Computed values

## a-Al2O3 with an OH site density of 7.2 sites/nm², full inhibitor layer of HCOOH (bound by HCOOH + OH* → CHO2* + H2O), A = 1.11 nm², θ = 4.5 molecules nm⁻²
r2SCAN+rVV10 results
remark: one patch of a glass that a learned potential made; sensitive to the site; the slab has a lower form
mean oxygen-aluminum bond length to the surface: 1.92 angstrom
mean carbon-aluminum bond length to the surface: 2.37 angstrom
mean Bader charge summed over the atoms of a molecule's largest adsorbed fragment: -0.87 e
change in the surface-normal dipole moment per cell compared with the uninhibited surface, positive if its positive end is on the vacuum side: 0.00 e Å